Q: What does r²SCAN give for NiCuSi2 [Immm, orthorhombic]?
A: The mass per unit volume is 5.89 g cm⁻³, the decomposition energy ΔEd (compound minus competing phases) is 27 meV/atom, the cohesive energy Ec is 4.73 eV per atom and the electronic density of states at the Fermi level N(EF) is 0.23 per eV per atom.

Q: What does r2SCAN+U give for BaTmCuFeO5 [P4mm, tetragonal] (remark: 4f moments left out)?
A: The maximum magnetic moment on an individual atom is 3.72 μ_B, the μ0M is 0.00 T and the energy by which FM order is favored over the best competing order is -122 meV per magnetic atom.

Q: What does r²SCAN give for Ni3Pt2O7 [P-1, triclinic]?
A: The shear modulus is 62 GPa and the Young's modulus E is 162 GPa.

Task: estimate the a learned potential, on a structure that the potential relaxed and DFT didn't result for MgFe3Cu2Al4 [P4/mmm].
Answer: volume after relaxation with a machine-learning interatomic potential instead of DFT 12.67 A^3/atom, MLFF formation energy E_form of the MLFF-optimised structure without DFT re-optimisation -0.220 eV per atom and ML-potential decomposition energy (negative if stable, structure relaxed by the potential and not by DFT) 19 meV/atom

Q: What does r2SCAN+U give for NiReO4 [I41md, tetragonal]?
A: The atomic volume is 11 A^3/atom.

Task: estimate the r²SCAN result for In2TaO5 [C2/c, monoclinic].
Answer: mass per unit volume 7.43 g cm⁻³, decomposition energy ΔEd (compound minus competing phases) 103 meV/atom and cohesive energy Ec 5.63 eV per atom

Task: estimate the r²SCAN result for Pt4Si [P-421c, tetragonal].
Answer: mass per unit volume 17.86 g cm⁻³, decomposition energy ΔEd (compound minus competing phases) 120 meV/atom, cohesive energy Ec 5.84 eV per atom and electronic density of states at the Fermi level N(EF) 0.45 per eV per atom

Task: estimate the r²SCAN result for PuCuHg [P-62m, hexagonal].
Answer: maximum magnetic moment on an individual atom 5.08 μ_B, μ0M 0.00 T, Fermi-level spin polarization magnitude 0.00 % and energy by which FM order is favored over the best competing order -36 meV per magnetic atom

Task: estimate the r²SCAN result for ErFe3N4 [P3121] (remark: 4f levels left out).
Answer: theoretical Eg^dir 0.56 eV

Q: What does r2SCAN+rVV10 give for Sb2SiS6 [P2/c, monoclinic]?
A: The ΔEf is -0.4 eV per atom.

Q: What does HSE06 give for Be4SiO3N2 [Cmc21, orthorhombic]?
A: The theoretical band-gap energy is 7.1 eV.

Q: What does r²SCAN give for Hf2SiO6 [C2/c]?
A: The theoretical Eg^dir is 5.42 eV.

Task: estimate the r²SCAN result for a MgMnNi4(331) slab [F-43m, cubic].
Answer: surface energy σ 2.0 J/m²

Task: estimate the r2SCAN+rVV10 result for BiSc2Se5 [C2/m, monoclinic].
Answer: decomposition energy ΔEd (compound minus competing phases) 40 meV/atom and cohesive energy Ec 4.39 eV per atom

Q: What does r2SCAN+U give for ZnMnGeO4 [Pnma, orthorhombic]?
A: The shear modulus is 48 GPa and the Young's modulus E is 127 GPa.

Task: estimate the r2SCAN+rVV10 result for YMgPTe [Pnma, orthorhombic].
Answer: theoretical band-gap energy 0.7 eV

Q: What does r²SCAN give for VBe12 [I4/mmm, tetragonal]?
A: The total magnetic moment per atom is 0.0 μB/atom.

Task: estimate the r2SCAN+rVV10 result for AuSn2SiAs3 [P4/mmm, tetragonal].
Answer: total magnetic moment per atom 0.0 μB/atom

Q: What does r2SCAN+rVV10 give for Bi2Sb3P3 [R3m]?
A: The ΔEf is 0.1 eV per atom.

Q: What does r2SCAN+rVV10 give for Ge5OSe4 [P-3]?
A: The theoretical Eg^dir is 0.36 eV.

Q: What does r²SCAN give for a V8WGe(100) slab [P2/m, monoclinic]?
A: The surface energy σ is 2.5 J/m².

Task: estimate the vdW-DF3-opt2 result for CuSbTeS [Pnma, orthorhombic].
Answer: mass per unit volume 5.75 g cm⁻³

Q: What does r²SCAN give for Ba2MnAlN3 [P-1, triclinic]?
A: The maximum magnetic moment on an individual atom is 3.34 μ_B, the μ0M is 0.00 T and the energy by which FM order is favored over the best competing order is -302 meV per magnetic atom.

Q: What does r²SCAN give for Ti7MnC8 [Fm-3m, cubic]?
A: The mass per unit volume is 5.07 g cm⁻³, the decomposition energy ΔEd (compound minus competing phases) is 45 meV/atom, the cohesive energy Ec is 6.88 eV per atom and the electronic density of states at the Fermi level N(EF) is 0.11 per eV per atom.